Crystal, Case, Method, Remark, Length of the O–Ga bond [Å], Length of the O–In bond [Å]
a-InGaZnO4 functionalized with OH at 6.9 groups/nm², "surface O atom (bonded to Ga and In; 1.2 Å below the adsorbate-free surface's top heavy atom) beside the adsorbed product of the step O-H* + O-AlMe(OiPr)* → (O)2Al(OiPr)* + CH4 (earlier: AlMe2(OiPr) monomer binds at O-H and loses Me as CH4), surface coverage 0.86 nm⁻²", r2SCAN+rVV10, "one small patch, and a learned potential made the glass; the surface is metastable, as it has a lower form; the product may have lower forms", 1.80, 2.04